FePo2 (P-3m1); r2SCAN+rVV10; calculated band-gap energy 0.00 eV
Sr4Ru2TeO12 (C2/m); HSE06; calculated band-gap energy 2.67 eV
Mo4Ir5Ge (P4/mmm); r2SCAN; volume per atom 15.3 A^3/atom
Nb4MnFeGe (P2/m), double counting: fixed, bands: r2scan, kelvin: 600; r2SCAN+DMFT at 600 K with a fixed double counting; magnetic-ion PDOS normalized to the total DOS at the poorer DMFT gap edge (0 when the gap is absent or determined by a wide band) 0.00 %
NbV2O6 (P1); r2SCAN+U; site magnetic moment (max.) 1.45 Bohr magnetons; μ_0M_s 0.00 T; ferromagnetic stabilization energy relative to the lowest competing magnetic order -4 meV per magnetic atom
CuNiF7 (P-1); r2SCAN; density 3.64 g cm⁻³; cohesion energy 3.19 eV per atom
Tl2BeSnTe4 (I-42m); r2SCAN+rVV10; rigidity modulus 15 GPa; modulus of elasticity 39 GPa
Na2Cd12Se2S13 (P1); r2SCAN+rVV10; rigidity modulus 15 GPa; modulus of elasticity 42 GPa
Re3Tc5OsGe (Pmn2_1); r2SCAN; total magnetic moment per atom 0.00 μB/atom
Ba3YWAs5 (P-62m); r2SCAN; volume per atom 29.8 A^3/atom
NiPtGeO5 (P1); r2SCAN+U; formation energy -1.25 eV per atom
CoNi (Pnma); PBEsol; rigidity modulus 109 GPa; modulus of elasticity 284 GPa [experiment: CoNi (fcc, Fm-3m): shear modulus = 69.6 GPa, Young's modulus = 183.4 GPa (tensile test)]
CsSrFe3O6 (Pca2_1); r2SCAN+U; volume per atom 18.1 A^3/atom
GaTaO2 (Pmm2); PET-MAD, harmonic, on a structure that the potential relaxed and DFT didn't; wavenumber of the lowest-lying q = 0 optical phonon computed with an ML potential (negative for an unstable mode) 1 1/cm; highest Γ-point phonon frequency without LO-TO splitting (machine-learning potential) 967 1/cm; MLIP-predicted frequency of the softest cell-doubling mode (negative for an unstable mode) -2 1/cm; highest phonon wavenumber calculated with a machine-learning force field 986 1/cm
Mn2IrPd2Cu (P-4m2); r2SCAN (remark: the magnetic order is undecided); site magnetic moment (max.) 3.83 Bohr magnetons; μ_0M_s 0.00 T; absolute DOS spin polarization at EF 0.00 %; ferromagnetic stabilization energy relative to the lowest competing magnetic order -219.3 meV per magnetic atom
SrScAlTiO6 (P2_1/c); r2SCAN; volume per atom 13.0 A^3/atom